Formula, Space group, System, experiment, Theory, Remark, Result
amorphous HfO2, -, "reaction Hf-O + HF → Hf-F + H-O of one molecule with one Hf-O bond, lowest found in a search over such bonds", -, r²SCAN+rVV10, this method missed its lab check on reaction energies; a learned potential made the glass; the search is unsure in glasses with a metal; the attacked bond doesn't fully break, "reaction energy (from the free gas and the empty glass, negative if favourable) -1.73 eV"
monoclinic (P21/c) HfO2 where La and Ce occupy 12.5% and 6.25% of the cation sites and compensating vacancies occupy 3.12% of the O sites, -, "σ = 0, single SQS configuration, Hf26La4Ce2O62", -, r²SCAN+rVV10, not checked against measurements, shortest edge of the pseudocubic cell 5.172 Å; middle edge of the pseudocubic cell 5.259 Å; longest edge of the pseudocubic cell 5.347 Å
CH2NH2* → CH2* + NH2* on Mo(321), -, -, -, RPBE//rev-vdW-DF2, not checked against measurements, reaction energy (each species adsorbed separately) -1.03 eV
ion-pair production in the gas phase (e + InF2(NH2) → InF(NH2)⁺ + F⁻ + e), -, -, -, B2GP-PLYP-D3(BJ)//ωB97X-D3(BJ), not checked against measurements, thermochemical threshold energy at 0 K 8.99 eV
ZrPd2, I4/mmm, -, a = 3.41 Å (MoSi2 type), RPBE, the lattice has imaginary phonons at 295 K in one or more functionals, lattice constant a 3.489 Å; lattice constant c 8.824 Å
amorphous In-Ga-Zn-O (In:Ga:Zn = 1:2:1), -, "In atom (bonded to 6 O; 3.46 Å from the defect) at interstitial H (charge -1; as a hydroxyl; nearest metals Zn at 2.5 Å, Zn at 2.5 Å, Zn at 2.5 Å, Ga at 3.2 Å and Ga at 3.2 Å)", -, r2SCAN, "not checked against measurements; a learned potential made the glass; metals trap two of the electrons, and in HSE06 such forms are almost never as stable as charge +1; includes a lasting rearrangement of the glass; without the cell's charged background, about 0.2 eV higher per unit of positive charge; with the core hole its sign may differ", initial-state In 1s binding-energy shift (relative to its element's mean in the defect-free film) -0.25 eV; initial-state In 1s binding-energy shift (relative to the same atom without the defect) -0.13 eV
splitting of the Si–O linkage of Si(NH2)(OH)2-OSiH3 (a molecular model of silicon oxynitride) by a molecule of H3PO4 in aqueous media, -, "3 additional explicit H₂O, etchant at 1 mol L⁻¹, associative reaction path", -, ωB97M-V/SMD//B3LYP-D4, "this method missed its lab check; probably overstates the barrier, as another protonated group would leave first", gas-phase electronic part of the Gibbs energy barrier at 25 °C 95.7 kJ/mol; continuum solvation part of the Gibbs energy barrier at 25 °C -25.1 kJ/mol; zero-point part of the Gibbs energy barrier at 25 °C -3.6 kJ/mol; thermal enthalpy part of the Gibbs energy barrier at 25 °C -0.4 kJ/mol; entropic (-TΔS) part of the Gibbs energy barrier at 25 °C 0.8 kJ/mol
an adlayer of CH3C on Si-terminated PtSi(011) (axes b < a < c), -, 1.58 nm² cell, -, r²SCAN+rVV10//rev-vdW-DF2, not checked against measurements; the surface itself rearranges, "mean formation energy per adsorbate (2.5 per nm², against CH4(g) and H2(g)) 2.52 eV; mean formation energy per adsorbate (3.8 per nm², against CH4(g) and H2(g)) 2.52 eV; mean formation energy per adsorbate (7.6 per nm², against CH4(g) and H2(g)) 2.67 eV; mean formation energy per adsorbate (8.9 per nm², against CH4(g) and H2(g)) 2.84 eV"
"Y,Ce-codoped polar orthorhombic (Pca2_1) ZrO2 with Y on 6.25% and Ce on 3.12% of the cation sites and compensating vacancies on 1.56% of the O sites", -, "σ = 0, single SQS configuration, Zr29Y2CeO63", -, HSE06, -, mean static permittivity (at fixed strain) 25.8; static permittivity along the long axis a (at fixed strain) 21.5; static permittivity along b (at fixed strain) 26.9; static permittivity along the polar axis c (at fixed strain) 28.9
isolated neutral H–Mn diatomic system, -, "lowest-energy state found, with respect to the isolated atoms", -, scalar-relativistic Hartree-Fock, not checked against measurements, interaction energy (1.2 Å apart) 1.686 eV; interaction energy (1.3 Å apart) 0.385 eV
perovskite-type SrTiO3 co-doped on the Sr sublattice with 1 La and 1 Li per 8 formula units, -, "lowest arrangement found, stress-free, space group Amm2, pseudocubic axes a ≤ b ≤ c", -, r²SCAN+rVV10, not checked against measurements, lattice constant a 3.856 Å; lattice constant b 3.910 Å; lattice constant c 3.910 Å; volume per formula unit 58.94 Å³; mean bond angle at the anions that join octahedra 166.9 degrees; largest deviation of a cell angle from 90° 0.6 degrees
amorphous Al2O3 on β-Ga2O3(-201), -, "O vacancy with added H (charge +3; 4.6 Å into the β-Ga2O3 from the interface; nearest its centre are H at 0.0 Å, O at 1.1 Å and O at 1.4 Å) in a stack", -, PBEsol on HSE06 geometries, atoms' shifts narrowly missed their lab check; one small model of the interface; the glass has partly ordered; includes a wider rearrangement of the stack; atoms move off their sites; the passivant doesn't stay bonded at the defect, "initial-state O 1s binding-energy shift caused by the defect (one atom 1.1 Å from the defect's centre) 1.98 eV; initial-state O 1s binding-energy shift caused by the defect (one atom 1.4 Å from the defect's centre) 1.27 eV; initial-state Ga 2p binding-energy shift caused by the defect (one atom 2.4 Å from the defect's centre, the lower in value of 2 sorts there) 0.82 eV; initial-state Ga 2p binding-energy shift caused by the defect (mean over 2 atoms 2.4 Å from the defect's centre, the higher in value of 2 sorts there) 0.93 eV; initial-state Ga 2p binding-energy shift caused by the defect (mean over 2 atoms 2.5 Å from the defect's centre) 0.65 eV; initial-state O 1s binding-energy shift caused by the defect (one atom 2.5 Å from the defect's centre) 0.50 eV"
"anatase-phase TiO2(101) slab, bare at the start, after O → 2 F replacement at 0.9 O sites per nm²", -, surface unit cell of 1.16 nm², -, r²SCAN+rVV10, from a provisional projection, mean ICOHP of the intact back bonds to O before the modification (surface Ti bonded to 1 F of the added atoms) -3.76 eV; mean ICOHP of the intact back bonds to O after the modification (surface Ti bonded to 1 F of the added atoms) -4.34 eV
amorphous In-Ga-Zn oxide (In:Ga:Zn = 4:2:3), -, "O atom (bonded to 2 In and 1 Ga; 2.52 Å from the defect) at an O vacancy holding one H (charge +1; as H on metal; the missing O was bonded to 2 In and 1 Ga; nearest metals Ga at 1.6 Å, In at 2.1 Å, In at 2.9 Å, In at 3.1 Å and Ga at 3.2 Å)", -, LAK on r²SCAN geometries, such values missed their lab check; a learned potential made the glass, quadrupole coupling C_Q of ¹⁷O 4.21 MHz
the gas-phase oxidative addition MoCp(CO)(NO) + NH3 → MoH(NH2)Cp(CO)(NO), -, -, -, PBE0-D3(BJ)//ωB97X-D3(BJ) (ωB97X-V for some structures), the same calculation in ωB97M-V missed its lab check on transition metals' reaction enthalpies, reaction enthalpy at 298 K -47.3 kJ/mol
"Ge(100)-(2×1), with one OH and one H on each dimer, and every OH on the same side of the row", -, "reaction O-H* + SiH3(NiPr2) → O-SiH3* + HNiPr2 (first ligand exchange), 1.28 nm² cell", -, HSE06-D3(BJ)//r²SCAN+rVV10, not checked against measurements; the by-product is still bonded, "reaction energy (from the separated reactants to the adsorbed products, before desorption) -0.62 eV"